First-principles data

α-cristobalite SiO2(101) surface with 4.9 single silanol groups per nm², band of the Si-O stretch of O bonded to Hf and Si (mixed with the Hf-O stretch of O bonded to Hf and Si; one mode per cell) at the reacting site after the step Hf-O-H* + HfCl4 → Hf-O-HfCl3* + HCl (earlier: HfCl4 binds at O-H and loses Cl as HCl, then H2O replaces the grafted group's Cl with OH, releasing HCl (three times)), lateral cell size 1.6 nm² / PBEsol (remark: the product may have lower forms) / mean length of the bonds involved in the stretch 1.625 Å